Calculated properties

[MVS] Al2At3 (space group I4_1/amd, no. 141), lattice fixed to that of Tl2At3 (remark: doubtful: the k-mesh, or the interpolation on it, may be too coarse): average DOS within approximately ±0.2 eV of the Fermi level = 0.202 states/eV per atom
[r²SCAN] In2Ga2P3Sb (space group R3m) (remark: without LO-TO splitting): highest phonon wavenumber at q = 0 (without LO–TO splitting) = 358 cm⁻¹
[PBEsol] La2CoSn (space group R3m, no. 160): heat of formation = -0.33 eV per atom
[HSE06+BSE] Al2S3 (space group Imm2), on the lattice of Al2Se3: ground-state direct-exciton binding energy = 0.485 eV, refractive index at 589 nm including excitonic effects = 2.254
[PBEsol] Sn2CN4 (space group Aea2, no. 41): volume = 19.0 A^3/atom
[r²SCAN] BSi2P (space group I-42d) (remark: without LO-TO splitting): highest phonon wavenumber at q = 0 (without LO–TO splitting) = 765 cm⁻¹
[optPBE-vdW] VPd2Ag (space group P4/mmm, no. 123): lowest q = 0 optical phonon frequency ν_opt (minus sign if imaginary) = 86.38 cm⁻¹
[EV93] PbBiO2F (space group P2_1/m, no. 11), [001] axis strained uniaxially by -1.5%: calculated band gap = 2.71 eV
[r²SCAN] Sr4Au4BiSb3 (space group P-43m, no. 215): unit cell dimension a = 7.044 Å, D_calc = 8.138 g/cm3, ⟨d_NN⟩ = 3.037 Å
[HISS] HfAu5 (space group P-62m, no. 189): lowest q = 0 optical phonon frequency ν_opt (minus sign if imaginary) = 56.42 cm⁻¹
[SOGGA] SrGe2I6 (space group C2/m, no. 12): electron effective mass = 0.47 m_e
[SCAN+rVV10] TaPdRhAl (space group I4/mmm, no. 139): volume = 14.3 A^3/atom